Compound  Symmetry  System  Method  Result
RhPdCuAl  F-43m  at 12 GPa  SOGGA  N(E) within ~0.2 eV of EF 0.280 states/eV per atom; average vF 6.160 10⁵ m/s
Sn₂LaGe₂  P3̄m1, trigonal  -  hybrid DFT (HSE06)  N(E) within ~0.2 eV of EF 0.514 states/eV per atom
RhSn2  Fm-3m  -1% biaxial strain in the (001) plane  rev-vdW-DF2  N(E) within ~0.2 eV of EF 0.432 states/eV per atom; average vF 7.643 10⁵ m/s; ΔE vs. the undeformed cell 2.057 meV per atom; average in-plane stress (σxx + σyy)/2 (tensile > 0) -1.419 GPa
Zr₂Te  P6₃/mmc, hexagonal  in the unit cell of Zr₂Se  DFT-PBEsol  N(E) within ~0.2 eV of EF 0.405 states/eV per atom
Mn₂V₃TaTi₄  Amm2, orthorhombic  -  BEEF-vdW  N(E) within ~0.2 eV of EF 1.555 states/eV per atom
Ca2RhCuGa  Imm2  -  GAM  N(E) within ~0.2 eV of EF 0.566 states/eV per atom
V₂NSb  P6₃/mmc, hexagonal  -  hybrid DFT (HSE06)  N(E) within ~0.2 eV of EF 0.664 states/eV per atom
PbZnAg₂Te₄  I4̄2m, tetragonal  -  DFT (LDA)  N(E) within ~0.2 eV of EF 0.314 states/eV per atom
Ca4GeAs  P4/mmm  -  r²SCAN+D3(BJ)  N(E) within ~0.2 eV of EF 0.400 states/eV per atom
Pb₄GeSn₃  Amm2, orthorhombic  biaxial ε∥ = -1.6%, (010) plane  TASK  N(E) within ~0.2 eV of EF 0.124 states/eV per atom
T′-PdLa₂O₄  -  -  r²SCAN+rVV10  N(E) within ~0.2 eV of EF 0.452 states/eV per atom
Bi₂Sc₃  R3̄m, rhombohedral  -  r²SCAN+rVV10  N(E) within ~0.2 eV of EF 1.012 states/eV per atom